Calculations on Al3 As1 In1 P3(010) surface (Cm, #8) (t_film = 6.0 Å) with HSE06 hybrid DFT yield a calculated band gap of 1.13 eV.
With PBEsol+DMFT, we obtain for Cu2Sb2S5 (C2/m) a calculated band gap of 0.00 eV.